First-principles data

[r2SCAN+rVV10 with HSE06 band edges] cubic Pr₂O₃(110)/InP(110) interface (remark: 4f levels left out): valence band lineup (film measured from the substrate) = -2.41 eV, conduction band lineup (film measured from the substrate) = 1.25 eV